Computed values

the reaction SiH2Cl2* → SiH2Cl* + Cl* on Si-terminated TaSi2(10-12)
functional: r2SCAN+rVV10//rev-vdW-DF2
remark: not checked against measurements
reaction energy for separately adsorbed reactants and products: -0.75 eV

a-In–Ga–Zn–O with cation ratio In:Ga:Zn = 2:1:1, O atom (bonded to 3 In and 1 Zn; 3.56 Å from the defect) at an O vacancy holding one H (charge +1; as H on metal; the missing O was bonded to 2 In and 2 Zn; nearest metals Zn at 2.0 Å, In at 2.2 Å, In at 2.2 Å, Zn at 2.5 Å and Zn at 3.5 Å)
functional: LAK on r2SCAN geometries
remark: such values missed their lab check; a learned potential made the glass
C_Q(¹⁷O): -2.83 MHz

otherwise clean Si(001)-2×1, with one C atom in the nearest like top site that isn't bonded to the site, reaction H* + H* → H2(g) (recombinative desorption) at the two atoms of one dimer (Si-H and Si-H), 2.36 nm² cell
functional: RPBE//r2SCAN+rVV10
remark: not checked against measurements
ΔE_rxn (separated products): 1.73 eV
ΔE(ads. products), pre-desorption reaction energy: 1.74 eV
desorption energy of the volatile product: -0.01 eV

the transition state for diffusion of B into the Rh(111) surface, 1.8 B atoms/nm², between its most stable site up to 2.15 Å deep and that 2.15 to 4.3 Å deep
functional: rev-vdW-DF2
maximum relaxation distance of any host atom: 0.30 Å
strain energy in the host matrix: 1.81 eV

cleavage of the Si–O bond by the oxygen atom of NH2OH in a Si(OH)2F-OSiH3 cluster representing SiO2 in water, 3 additional explicit water molecules, 1 M etchant, associative mechanism
functional: r2SCAN-D4/SMD//B3LYP-D4
remark: this method missed its lab check
product-complex free energy at 25 °C, referenced to the free reactants: 15.8 kJ/mol

a-In–Ga–Zn–O with cation ratio In:Ga:Zn = 1:2:1, O atom (bonded to 1 In, 1 Ga and 1 Zn; 3.73 Å from the defect) at interstitial H (charge +1; as a hydroxyl; nearest metals Ga at 2.4 Å, Ga at 2.4 Å, Zn at 2.4 Å, Ga at 2.7 Å and Zn at 2.8 Å)
functional: HSE06 on r2SCAN geometries
remark: such values missed their lab check; a learned potential made the glass
C_Q(¹⁷O): 5.81 MHz

the third intermediate in the aqueous cleavage of the Si-O bond of Si-OH at a corner of the cage Si4O6, whose other corners bear H (a cluster model of SiO2) by F⁻, 3 further explicit waters, etchant at 1 mol/L, associative path; at this point: adduct
functional: B3LYP-D4/C-PCM
Si-O bond distance (bond to the leaving group): 1.996 Å
Si-F bond length (entering group): 1.706 Å
angle between the newly formed bond and the leaving-group bond: 85 degrees

Nb-N scission by HCl at an oxidized Nb nitride surface (aqueous, cluster model NbO(OH)2-NHNbO(OH)2), microsolvated by 3 additional H2O, c(preassociated etchant) = 1 mol/L, entering ligand first adds to the metal center
functional: LC-ωPBE-D3(BJ)/SMD//B3LYP-D4
remark: this method missed its lab check; rough, as its top isn't a saddle; the metal has fewer neighbors than in many solids, so may react far more easily than its film; the metal may hold too few waters; ωB97M-V's barriers on metals are below measured ones; forms with a further bridge, which can be much lower, were left out
maximum Gibbs energy rise from the reactants or any minimum to a later transition state at 25 °C: 33.7 kJ/mol
lg(k/s⁻¹) per bond from Eyring theory at 25 °C and c(preassociated etchant) = 1 mol/L: 6.9

gallium nitride (GaN), H interstitial paired with a N self-interstitial, ground-state structure at each charge state q
functional: DFT-r2SCAN
remark: the pair may not be bound; not checked against measurements
lowest eigenvalue of the elastic dipole tensor in charge state +2, with the Fermi level at the VBM (positive for lattice expansion): 14.0 eV
middle eigenvalue of the elastic dipole tensor, charge state +2, E_F at the valence band maximum (positive for lattice expansion): 17.7 eV
P_1 in the +2 charge state for E_F = E_v (elastic dipole principal values ordered P_1 ≥ P_2 ≥ P_3, positive for dilatation of the crystal): 27.5 eV

Σ37 (750)[001] symmetric tilt grain boundary in bcc Ta
functional: DFT-r2SCAN
remark: not checked against measurements
work of separation relative to the crystal's relaxed free surfaces: 4.23 J m-2
perfect-crystal cleavage energy for the planes of the boundary: 5.35 J m-2

reaction SbFBr2(g) → SbFBr(g) + Br(g)
functional: B2GP-PLYP-D3(BJ)//ωB97X-D3(BJ)
remark: not checked against measurements
BDE at 0 K: 2.87 eV

Ga-doped m-ZrO2 (P21/c), 6.25 cat% Ga, with 1.56% compensating O vacancies, coherent with the (001) plane of the polar phase at 0% biaxial strain, in its own most stable orientation, one SQS supercell (Zr30Ga2O63)
functional: r2SCAN+rVV10
volume per cation site: 34.70 Å3
σ_in-plane, mean (+ tensile, − compressive): -0.2 GPa

initially bare Si0.5Ge0.5(100), with buckled dimers (p(2×2)), after adsorbing 8.2 F per nm², simulation cell with a 1.23 nm² cross-section parallel to the surface
functional: rev-vdW-DF2//r2SCAN+rVV10
remark: a rebuilt layer, which a real surface needn't reach; one random arrangement of the alloy; r2SCAN+rVV10 missed its lab check on level shifts
change in vacuum level on surface modification, aligned to the potential in the slab interior: 0.93 eV

a 6-atom Pt cluster on bare monoclinic HfO2(-111), unreacted with the surface
functional: DFT-PBEsol
remark: the same calculation in r2SCAN+rVV10 missed its lab check; rests on an intact structure that is metastable against reacting with the surface; the flat form isn't level
energy of the heaped or upright form less the flat-lying form: -0.47 eV

Ni substituting for Si at the coincidence interface of Pnma NiSi(010) with two sheets of graphene, antisite coverage 1 atom per 1.13 nm², 4 surface cells matched to 21, twisted by 12.6°, graphene lattice strained 2.4% and 1%
functional: r2SCAN+rVV10
remark: not checked against measurements; an idealized interface, with no sites tried inside the graphene
impurity segregation energy at the most favourable site with respect to a substitutional lattice site in bulk NiSi (negative = exothermic): -1.32 eV

one Pd atom on free-standing monolayer h-BN with a single B vacancy, at 4% biaxial tension, where it lands
functional: r2SCAN+rVV10
electrons lost by Pd according to Bader charge analysis: 0.82 e
local magnetic moment on the Pd atom from Hirshfeld partitioning: 0.50 μB
net spin magnetization: 1 μB
nearest-neighbour Pd–N distance: 1.91 Å